Computed values

[r2SCAN+rVV10] C14H18Cl3NO2S (space group P21): electron density-of-states effective mass = 13 m_e, effective conduction band density of states (300 K) = 1.1e+21 cm^-3, splitting between the lowest and second-lowest conduction bands = 0.00 eV, effective mass of holes = 8.8 m_e, valence band DOS mass = 7.1 m_e, effective DOS N_v (T = 300 K) = 4.8e+20 cm^-3
[r2SCAN+rVV10] La2CuGaSe5 (space group Cmc2_1, #36): electron density-of-states effective mass = 0.40 m_e, effective conduction band density of states (300 K) = 6.3e+18 cm^-3, splitting between the lowest and second-lowest conduction bands = 0.31 eV, effective mass of holes = 0.86 m_e, valence band DOS mass = 1.3 m_e, effective DOS N_v (T = 300 K) = 3.9e+19 cm^-3
[r2SCAN+rVV10] C18H32Cl2N2O4 (space group P-1, #2): electron density-of-states effective mass = 20 m_e, effective conduction band density of states (300 K) = 2.2e+21 cm^-3, splitting between the lowest and second-lowest conduction bands = 2.68 eV, valence band DOS mass = 18 m_e, effective DOS N_v (T = 300 K) = 1.9e+21 cm^-3, energy spacing of the two uppermost valence bands = 0.73 eV
[r²SCAN] AuScO2 (space group R-3m): electron density-of-states effective mass = 1.2 m_e, effective conduction band density of states (300 K) = 3.3e+19 cm^-3, splitting between the lowest and second-lowest conduction bands = 1.18 eV, effective mass of holes = 0.49 m_e, valence band DOS mass = 2.3 m_e, effective DOS N_v (T = 300 K) = 8.9e+19 cm^-3
[r2SCAN+rVV10] MgIn2Br3Cl (space group Immm, #71): electron density-of-states effective mass = 1.3 m_e, effective conduction band density of states (300 K) = 3.5e+19 cm^-3, splitting between the lowest and second-lowest conduction bands = 0.71 eV, effective mass of holes = 0.78 m_e, valence band DOS mass = 1.6 m_e, effective DOS N_v (T = 300 K) = 5.1e+19 cm^-3
[r2SCAN+rVV10] C17H18N2O3 (space group P-1): electron density-of-states effective mass = 6.1 m_e, effective conduction band density of states (300 K) = 3.8e+20 cm^-3, splitting between the lowest and second-lowest conduction bands = 0.05 eV, effective mass of holes = 10 m_e, valence band DOS mass = 7.0 m_e, effective DOS N_v (T = 300 K) = 4.7e+20 cm^-3
[r²SCAN] Tl2Cu2TeO6 (space group C2/m, #12): electron density-of-states effective mass = 12 m_e, effective conduction band density of states (300 K) = 1.1e+21 cm^-3, energy offset of the next same-spin conduction band = 0.09 eV, effective mass of holes = 1.4 m_e, valence band DOS mass = 2.2 m_e, effective DOS N_v (T = 300 K) = 8.2e+19 cm^-3
[r2SCAN+rVV10] Tl3La2AcTe6 (space group C2/m, #12): electron density-of-states effective mass = 1.8 m_e, effective conduction band density of states (300 K) = 6.2e+19 cm^-3, splitting between the lowest and second-lowest conduction bands = 0.11 eV, effective mass of holes = 0.30 m_e, valence band DOS mass = 0.29 m_e, effective DOS N_v (T = 300 K) = 3.9e+18 cm^-3
[r2SCAN+U] K2TlUBr8 (space group P2/m, #10): electron density-of-states effective mass = 3.9 m_e, effective conduction band density of states (300 K) = 1.9e+20 cm^-3, energy offset of the next same-spin conduction band = 0.87 eV, effective mass of holes = 2.9 m_e, valence band DOS mass = 3.7 m_e, effective DOS N_v (T = 300 K) = 1.8e+20 cm^-3
[r2SCAN+rVV10] KTlAl2Cl8 (space group R-3): electron density-of-states effective mass = 9.8 m_e, effective conduction band density of states (300 K) = 7.7e+20 cm^-3, splitting between the lowest and second-lowest conduction bands = 0.27 eV, effective mass of holes = 7.8 m_e, valence band DOS mass = 15 m_e, effective DOS N_v (T = 300 K) = 1.5e+21 cm^-3
[r²SCAN] HfO(SO4) (space group C2/c, #15): electron density-of-states effective mass = 6.6 m_e, effective conduction band density of states (300 K) = 4.2e+20 cm^-3, splitting between the lowest and second-lowest conduction bands = 0.00 eV, effective mass of holes = 4.4 m_e, valence band DOS mass = 11 m_e, effective DOS N_v (T = 300 K) = 9.2e+20 cm^-3
[r2SCAN+rVV10] C15H14BrN (space group Cc, #9): electron density-of-states effective mass = 15 m_e, effective conduction band density of states (300 K) = 1.4e+21 cm^-3, splitting between the lowest and second-lowest conduction bands = 0.00 eV, effective mass of holes = 3.5 m_e, valence band DOS mass = 4.2 m_e, effective DOS N_v (T = 300 K) = 2.2e+20 cm^-3
[r2SCAN+rVV10] C10H11Cl2NO2 (space group Pc): electron density-of-states effective mass = 9.5 m_e, effective conduction band density of states (300 K) = 7.3e+20 cm^-3, splitting between the lowest and second-lowest conduction bands = 0.00 eV, effective mass of holes = 2.5 m_e, valence band DOS mass = 2.7 m_e, effective DOS N_v (T = 300 K) = 1.1e+20 cm^-3
[r2SCAN+rVV10] SrSn2Te3 (space group P-3m1, #164): electron density-of-states effective mass = 0.28 m_e, effective conduction band density of states (300 K) = 3.8e+18 cm^-3, splitting between the lowest and second-lowest conduction bands = 0.24 eV, effective mass of holes = 0.20 m_e, valence band DOS mass = 0.21 m_e, effective DOS N_v (T = 300 K) = 2.4e+18 cm^-3
[r2SCAN+rVV10] Rb2CdGeBr6 (space group R-3): electron density-of-states effective mass = 0.64 m_e, effective conduction band density of states (300 K) = 1.3e+19 cm^-3, splitting between the lowest and second-lowest conduction bands = 2.33 eV, effective mass of holes = 0.68 m_e, valence band DOS mass = 2.1 m_e, effective DOS N_v (T = 300 K) = 7.7e+19 cm^-3
[r²SCAN] RbAc(SO4)2 (space group P-1): electron density-of-states effective mass = 0.50 m_e, effective conduction band density of states (300 K) = 8.9e+18 cm^-3, splitting between the lowest and second-lowest conduction bands = 0.61 eV, effective mass of holes = 18 m_e, valence band DOS mass = 14 m_e, effective DOS N_v (T = 300 K) = 1.3e+21 cm^-3
[r2SCAN+rVV10] C4H24B2MgN4 (space group P2_12_12, #18): electron density-of-states effective mass = 1.1 m_e, effective conduction band density of states (300 K) = 2.8e+19 cm^-3, splitting between the lowest and second-lowest conduction bands = 0.27 eV, effective mass of holes = 3.4 m_e, valence band DOS mass = 3.4 m_e, effective DOS N_v (T = 300 K) = 1.6e+20 cm^-3
[r2SCAN+rVV10] C13H9CuN3O3S2 (space group P-1, #2): electron density-of-states effective mass = 9.0 m_e, effective conduction band density of states (300 K) = 6.8e+20 cm^-3, energy offset of the next same-spin conduction band = 0.06 eV, energy of the opposite-spin conduction band minimum above the CBM = 0.45 eV, valence band DOS mass = 12 m_e, effective DOS N_v (T = 300 K) = 1.1e+21 cm^-3
[r²SCAN] K2TlAlF6 (space group R-3, #148): electron density-of-states effective mass = 1.5 m_e, effective conduction band density of states (300 K) = 4.6e+19 cm^-3, splitting between the lowest and second-lowest conduction bands = 1.32 eV, effective mass of holes = 14 m_e, valence band DOS mass = 27 m_e, effective DOS N_v (T = 300 K) = 3.6e+21 cm^-3
[r2SCAN+rVV10] C6H11NO (space group C2/c): electron density-of-states effective mass = 2.0 m_e, effective conduction band density of states (300 K) = 7.2e+19 cm^-3, splitting between the lowest and second-lowest conduction bands = 0.17 eV, effective mass of holes = 7.2 m_e, valence band DOS mass = 5.9 m_e, effective DOS N_v (T = 300 K) = 3.6e+20 cm^-3
[r2SCAN+rVV10] RbBeAs (space group C2/m, #12): electron density-of-states effective mass = 0.88 m_e, effective conduction band density of states (300 K) = 2.1e+19 cm^-3, splitting between the lowest and second-lowest conduction bands = 0.29 eV, effective mass of holes = 0.44 m_e, valence band DOS mass = 3.5 m_e, effective DOS N_v (T = 300 K) = 1.6e+20 cm^-3
[r²SCAN] TlCuHfSeS2 (space group Cmcm, #63): electron density-of-states effective mass = 1.7 m_e, effective conduction band density of states (300 K) = 5.4e+19 cm^-3, splitting between the lowest and second-lowest conduction bands = 0.00 eV, effective mass of holes = 0.59 m_e, valence band DOS mass = 1.3 m_e, effective DOS N_v (T = 300 K) = 3.9e+19 cm^-3
[r²SCAN] NaLiPbF6 (space group P-31c, #163): electron density-of-states effective mass = 1.0 m_e, effective conduction band density of states (300 K) = 2.7e+19 cm^-3, splitting between the lowest and second-lowest conduction bands = 0.39 eV, effective mass of holes = 21 m_e, valence band DOS mass = 31 m_e, effective DOS N_v (T = 300 K) = 4.3e+21 cm^-3
[r²SCAN] SrMnZrN3 (space group P2_1/m, #11): electron density-of-states effective mass = 1.6 m_e, effective conduction band density of states (300 K) = 5.3e+19 cm^-3, energy offset of the next same-spin conduction band = 0.48 eV, effective mass of holes = 0.91 m_e, valence band DOS mass = 1.8 m_e, effective DOS N_v (T = 300 K) = 6.2e+19 cm^-3